Simulation summary

Q: What does PBEsol ΔSCF on r²SCAN+rVV10 geometries give for a surface Pt atom (bonded to 9 Pt, and to C of the adsorbate; 0.2 Å above the adsorbate-free surface's top heavy atom; one of 2 alike) beside the adsorbed product of the step ZnEt* → Zn* + Et* (earlier: ZnEt2 dissociates at its bond to Et) on Pt(111) (clean surface) (areal coverage of 0.94 per square nanometer) (remark: its lab check passed, but had no case like this; the program warned about the relaxation's electronic state; the product may have lower forms)?
A: The BE(Pt 4f7/2) relative to the Fermi edge with single-line experimental calibration is 71.41 eV and the Pt 4f7/2 binding energy shift relative to the substrate peak is 0.34 eV.